Computed values

Compound	Symmetry	System	Theory	Remark	Result
P4 Re3	C2/m, No. 12	relaxed using the r2SCAN functional, b the shortest axis and a the longest	PBEsol + Boltzmann transport with a constant mean free path	the same calculation in r2SCAN missed its lab check; the mean Hall coefficient's sign depends on the scattering that is assumed; so anisotropic that a polycrystal's value can lie far from the mean	direction-averaged ordinary low-field Hall coefficient R_H at 295 K (negative for electrons) -1.38 ×10⁻¹⁰ m³/C
amorphous InGaZnO4	-	In atom (bonded to 6 O; 3.86 Å from the defect) at an O vacancy holding one H (charge +1; as H on metal; the missing O was bonded to 2 Ga and 1 Zn; nearest metals Ga at 1.8 Å, Zn at 1.8 Å, Ga at 2.9 Å, Zn at 3.8 Å and Ga at 3.9 Å)	LAK on r²SCAN geometries	such values missed their lab check, which had only other elements; a learned potential made the glass	quadrupole coupling constant C_Q of ¹¹⁵In 93 MHz
O vacancy near the interface of Hf0.5Zr0.5O2/SiO2 on Si(001)	-	2.3 Å into the amorphous SiO2 from interface 3, the second interface of SiO2 with Hf0.5Zr0.5O2, at a site bonded to 2 Si	HSE06	one site in one model; a metastable level; includes a wider rearrangement of the stack; not converged with the cell's size; this method missed its lab check	ε(+2/+1) − E_VBM, Si 1.02 eV; depth of the (+2/+1) transition level below the Si conduction band edge 0.11 eV; Fermi level above the amorphous Hf0.5Zr0.5O2 VBM at which charge states +2 and +1 have equal formation energy 4.31 eV; conduction band minimum of amorphous Hf0.5Zr0.5O2 minus the (+2/+1) charge transition level 1.00 eV; Fermi level above the amorphous SiO2 VBM at which charge states +2 and +1 have equal formation energy 4.84 eV; conduction band minimum of amorphous SiO2 minus the (+2/+1) charge transition level 2.63 eV
polar orthorhombic (Pca21) HfO2 with Al on 6.25% of the cation sites and compensating vacancies on 1.56% of the O sites	-	(001) film at +2% biaxial strain, one quasi-random Hf30Al2O63 cell, uniform polarization reversal through the tetragonal structure	r²SCAN+rVV10	not checked against measurements; the path passes a structure below both polar states; the tetragonal structure is no minimum here, so the path may pass by others	polarization reversal barrier 34.7 meV per formula unit